Computed values

According to HSE06+D3(BJ), an O dangling bond (backed by two Hf) near the interface of amorphous HfO$_2$ on monolayer MoS$_2$ (1.2 Å into the a-HfO$_2$ from interface 1) (remark: one site in one model; a metastable level; this method missed its lab check) has a transition level above valence band of monolayer MoS2 (+1/0) of 0.52 eV, a transition level below conduction band of monolayer MoS2 (+1/0) of 1.60 eV, a transition level above valence band of amorphous HfO2 (+1/0) of 1.34 eV and a transition level below conduction band of amorphous HfO2 (+1/0) of 4.21 eV.

According to r²SCAN, N diffusion along the Σ5 (310)[001] symmetric tilt grain boundary in bcc W (remark: this method missed its lab check) has a migration barrier of the interstitial N (along [001]) of 1.16 eV and a migration barrier of the interstitial N (along [1-30]) of 1.42 eV.

According to optB88-vdW//rev-vdW-DF2, the cyclic fragment cyclo[CH$_2$CH$_2$CHCHCH] adsorbed at the Al/Cu-terminated (101) facet of θ-CuAl$_2$ (remark: the same calculation in rev-vdW-DF2 missed its lab check) has a formation energy (against CH4(g) and H2(g)) of 4.64 eV.

According to rev-vdW-DF2, the reaction ZrCpCl* → Zr(Cp)* + Cl* on Al-terminated D023-ZrAl3(110) (remark: this method missed its lab check) has an activation barrier from the adsorbed reactant of 0.53 eV.

At the RPBE on r2SCAN geometries level, Pt on Ru's site in amorphous Ru46W28N26 (mean over sites) (remark: not checked against measurements; a learned potential made the glass; only 1 site gave a value; sites were chosen for an easy hop of the host's atom) shows a binding energy to a neighbouring Ru vacancy (positive if they attract) of 0.08 eV.

At the r2SCAN with semicore states level, a Ga atom (bonded to 4 O at 1.81 to 1.90 Å) (the higher in coupling of 2 such) in amorphous InGaZnO_x (In/Ga/Zn molar ratio 3/1/1) (defect-free quenched configuration #6) (remark: such values missed their lab check; a learned potential made the glass) shows a quadrupole coupling C_Q of ⁷¹Ga of 18.5 MHz.

According to r2SCAN+rVV10, a C atom (in C6H16HfN2; bonded to 3 H and N; one of 2 alike) of the adsorbed product of the step O-H* + O-Hf(NEtMe)3* → (O)2Hf(NEtMe)2* + HNEtMe (earlier: Hf(NEtMe)4 binds at O-H and loses NEtMe as HNEtMe) on amorphous HfO2 with 6.7 OH per nm² (coverage 0.84 per nm²) (remark: one small patch, and a learned potential made the glass; the product may have lower forms) has a shortest bond length C-H of 1.09 Å, a longest bond length C-H of 1.11 Å, a bond length C-N of 1.44 Å and a height above the adsorbate-free surface's top heavy atom of 2.0 Å.

According to LAK ΔSCF on r2SCAN geometries, an O atom (neighbours Ga at 1.86 Å (which has 4 O), Ga at 2.08 Å (4 O), In at 2.13 Å (5 O), In at 2.47 Å (6 O); 2.46 Å from the defect) at an O vacancy (charge 0; the missing O was bonded to 1 In and 2 Ga; nearest metals In at 1.8 Å, Ga at 1.8 Å, Ga at 2.7 Å, Ga at 3.0 Å and In at 3.6 Å) in amorphous In-Ga oxide (In:Ga = 2:1) (remark: not checked against measurements; a learned potential made the glass; the structure isn't a minimum in HSE06; it may ionize in a larger cell) has a core-level O 1s binding-energy shift (relative to its element's mean in the defect-free film) of 0.27 eV.

According to rev-vdW-DF2, HCOOH* → COOH* + H* on Mo(110) precovered with 1.8 CH$_2$CHCHCH$_2$/nm² (supercell area of 1.12 nm²) (remark: this method missed its lab check on clean surfaces' barriers; the layer has a lower arrangement that the search missed; the barrier may be too high, as the path starts above the reactants' lowest state; any barrier to entering the layer is left out) has an energy of the transition state relative to the gas-phase reactant of -1.30 eV.

According to HSE06 ΔSCF, an O atom (bonded to 2 Si at 1.64 to 1.65 Å with an angle of 115°; 4.7 Å from the defect's centre; 1.4 Å into the amorphous SiO2 from the interface) at an O vacancy (charge 0; 5.2 Å into the amorphous SiO2 from the interface) in a stack of SiO$_2$/Si$_3$N$_4$ stack (remark: atoms' shifts narrowly missed their lab check; one small model of the interface) has a core-level O 1s binding-energy shift (relative to the mean line inside the amorphous SiO2 without the defect) of -0.26 eV.

According to r²SCAN, S at the (20-21)[1-210] symmetric tilt grain boundary in hcp Ru (one solute atom per 0.72 nm²) (remark: only its sign was checked against measurements; the host has moments that may be an artifact) has a Rice-Wang change in the work of separation per solute atom (negative if embrittling) (solute at its most stable site on either fracture surface) of -3.53 eV and a change in the work of separation per area (solute at its most stable site on either fracture surface) of -0.79 J/m².

According to HSE06 on r2SCAN geometries, a Zn atom (neighbours O at 1.86, 1.89 and 1.97 Å; nearest metal In at 3.06 Å; 2.17 Å from the defect) at an O vacancy with one H 3.4 Å away (charge 0; as H on metal; the missing O was bonded to 2 In and 2 Ga; the metals nearest to the vacant site are Ga at 1.9 Å, In at 2.0 Å, Zn at 2.2 Å, Ga at 2.9 Å and Zn at 3.7 Å) in amorphous In-Ga-Zn oxide (In:Ga:Zn = 3:2:1) (remark: a learned potential made the glass; this form is never the stable one in HSE06) has a net s spin on the atom (in its PAW sphere) of 0.006 electrons, a net p spin on the atom (in its PAW sphere) of 0.009 electrons and a net d spin on the atom (in its PAW sphere) of 0.004 electrons.

According to GGA-PBEsol, the perovskite modification of KTaO$_3$ ((111) film at 0% biaxial strain, space group Pm-3m) (remark: not checked against measurements) has a calculated band gap of 2.12 eV.

According to DFT-LDA, monoclinic ZrO$_2$, space group P21/c, with Sc on 6.25% and Mo on 3.12% of cation sites (stress-free, Zr$_{29}$Sc$_2$MoO$_{64}$ SQS supercell, one configuration) (remark: not checked against measurements) has an energy relative to the polar Pca21 phase of -38.8 meV per formula unit.

According to HSE06 ΔSCF on r2SCAN geometries, Al$_\text{Si}$-Cu$_\text{i}$ in α-quartz silica (charge 0, atom: Cu with 4 O at 1.96 to 2.45 Å, part of the defect) (remark: such values missed their lab check, which had only other elements) has a core-level Cu 2p binding-energy shift (relative to interstitial Cu at charge +1) of -1.45 eV.

At the ωB97X-D3(BJ) level, the gas-phase ligand exchange ScCp2Cl + Si2H6 → ScHCp2 + SiH3SiH2Cl shows a Sc-Cl distance (reacting bond in the first reactant) of 2.37 Å, a Sc-Cl Mayer bond order (reacting bond in the first reactant) of 1.00, a Hirshfeld charge on the Sc in the first reactant of 0.44 e, a Si-H distance (reacting bond in the second reactant) of 1.49 Å, a Si-H Mayer bond order (reacting bond in the second reactant) of 0.95 and a Hirshfeld charge on the Si at the reaction site in the second reactant of 0.2 e.